Computed values

| Formula | Symmetry | Functional | Calculated minimum direct band gap [eV] |
|---|---|---|---|
| K3AuSi4 | Pmmn | PBE | 0.94 |